First-principles data

tetragonal La10Te9 [P4/m] | r2SCAN+rVV10 | net moment: 0.00 μB per atom
K2HgSnSe4 [I-42m] | DFT-PBE | net moment: 0.00 μB per atom
orthorhombic NaMn2ScO4 [Cmmm] | r2SCAN+U | net moment: 0.00 μB per atom
NaMnSi2O6 clinopyroxene | r2SCAN+U | net moment: 0.40 μB per atom
orthorhombic Th2Ni2Sn [Cmmm] | DFT (r2SCAN) | net moment: 0.00 μB per atom
trigonal NaY2I6 [P312] | r2SCAN+rVV10 | net moment: 0.00 μB per atom
triclinic Ca2CrN3 [P-1] | DFT (r2SCAN) | net moment: 0.00 μB per atom
rhombohedral Cs2BaEuCl6 [R3] | DFT-PBE | net moment: 0.70 μB per atom
orthorhombic Rb2HfAs2 [Ibam] | DFT-PBE | net moment: 0.00 μB per atom
hexagonal HfReC2 [P6_3/mmc] | DFT-PBE | net moment: 0.00 μB per atom
LuBi(BO3)2 [P312] | DFT (r2SCAN) | net moment: 0.00 μB per atom
LiY2FeO6 [P21/c] | DFT-PBE | net moment: 0.00 μB per atom